According to HSE, NaZn(CO₃)(OH) (space group Pc) has a calculated band-gap energy of 5.7 eV.
At the DD-RSH-CAM with spin-orbit coupling level, NaTl₂LuF₆ (space group Fm3̄m) shows a calculated band-gap energy of 7.5 eV.